DFT results

## 2H-MoTe2 (space group P63/mmc) with Ti replacing 4.17% of the Mo atoms (5.4×10²⁰ cm⁻³), bulk layered crystal, periodic array of neutral dopants, at the undoped r2SCAN+rVV10 lattice, site symmetry mm2, no spin-orbit coupling
LAK on r2SCAN+rVV10 geometries results
remark: not checked against measurements; another form is close in energy, and other methods may prefer it; one dopant per cell can't show mixed charge states
no. of free carriers per dopant (host conduction or valence band): 0.00

## rutile GeO2:Nb (P42/mnm) with Nb_Ge on 2.08% of Ge sites, 7.5×10²⁰ cm⁻³, periodic array of neutral dopants, at the undoped r2SCAN lattice, no spin-orbit coupling
r²SCAN results
remark: not checked against measurements; one dopant per cell can't show mixed charge states
no. of free carriers per dopant (host conduction or valence band): 0.00